First-principles data

Calculations on Al on Ge's site next to interstitial H in rutile GeO2 (P42/mnm) (charge 0, C1 symmetry, atom: the defect's H, with 1 O as neighbours) with r2SCAN meta-GGA yield a H···A distance (A = nearest acceptor faced by O–H, here O) of 1.97 Å, an O···O distance to the nearest acceptor that the O–H bond points toward of 2.94 Å and a ∠O–H···O (nearest acceptor faced by O–H) of 170 degrees.